Computed values

According to PBEsol, NaCrF6 [No. 148] has an average DOS within approximately ±0.4 eV of the Fermi level of 0.520 states/eV per atom, a spin polarisation of the electronic states near the Fermi level of 99.53 % and a maximum local spin moment of 0.869 μB.
At the r2SCAN+SOC level, Hf substituting for Ti in TiNi2Sn [Fm-3m] (1 in 8) shows an average DOS within approximately ±0.4 eV of the Fermi level of 0.600 states/eV per atom.
At the r2SCAN level, Pd4AuSn(1 1 0) [No. 12] (film thickness 14.2 Å) shows an average nearest-neighbor distance ⟨dNN⟩ of 2.739 Å, a vertical distance between the film's topmost and bottommost nuclei of 12.82 Å and a minimum interatomic distance of 2.645 Å.
According to HSE06, GdLuO3(0 0 1) [No. 62] (film thickness 11.2 Å) has an E_vac − E_CBM of 1.84 eV.